Computed values

free-standing (001) slab of antipolar orthorhombic (Pbca) HfO2 with 5 cation layers, pristine surface, indexed using lattice parameters 10.0, 5.2 and 5.0 Å
functional: one-shot HSE06 on r2SCAN+rVV10 orbitals and geometries
remark: not checked against measurements
surface formation energy (mean of both faces): 1.76 J m⁻²
relative energy with the bulk monoclinic (P21/c) phase set to zero: 628.4 meV per cation
bulk energy of the parent phase with respect to monoclinic P21/c bulk: 56.9 meV per cation

unsupported 6-cation-layer Hf0.5Zr0.5O2 (010) slab cleaved from the centrosymmetric orthorhombic Pbcn phase, indexed with a = 4.9 Å, b = 5.7 Å, c = 5.2 Å, alternating Hf/Zr layers, coverage of 2 H2O per 26 Å² surface cell on each side
functional: one-shot HSE06 on r2SCAN+rVV10 orbitals and geometries
remark: the same calculation in r2SCAN+rVV10 missed its lab check; it may have no barrier to the lower form; only metastable
surface formation energy (mean of both faces, relative to the crystal and free H2O at 0 K): -0.01 J m⁻²
ΔE per adsorbed H2O with respect to the clean film (negative when adsorption is favored): -1.081 eV

free-standing ZrO2 slab (parent phase: monoclinic P21/c, orientation: (011), cation layers: 7), pristine surface
functional: r2SCAN on r2SCAN+rVV10 geometries
remark: not checked against measurements
surface formation energy (mean of both faces): 1.73 J m⁻²
relative energy with the bulk monoclinic (P21/c) phase set to zero: 583.8 meV per cation
absolute vacuum-level difference between the two surfaces: 0.39 eV